DFT results

Calculations on a two-dimensional structure of NbCrS5 in P21/m (1L) with r2SCAN+rVV10 yield a workfunction of 5.20 eV.